DFT results

r2SCAN meta-GGA predicts that Ca2MgAu4Si3 [P-4m2] has a states at Fermi level with spin-orbit coupling of 0.39 per eV per atom.

r2SCAN meta-GGA gives Pd6GaBi [P4/mmm] a states at Fermi level with spin-orbit coupling of 0.26 per eV per atom.

r²SCAN+rVV10 predicts that rocksalt NpBi has a states at Fermi level with spin-orbit coupling of 0.16 per eV per atom.

r2SCAN meta-GGA gives CoIr₂Zn intermetallic [R3m, no. 160] a states at Fermi level with spin-orbit coupling of 0.70 per eV per atom and a cohesive energy with spin-orbit coupling of 4.81 eV/atom.